Calculated properties

Formula  System  Method  Remark  VBM depth below vacuum [eV]
GaSe  isolated sheet, +0.8% biaxial strain in its plane  PBEsol  -  5.84
MoSeTe  isolated sheet, +1.5% biaxial strain in its plane  PBE  doubtful  5.54
ordered W0.5Mo0.5S2  isolated sheet  TPSS  -  5.85
NaSbSeTe  isolated sheet, -1.2% uniaxial strain along a shortest lattice vector  rev-vdW-DF2  -  4.86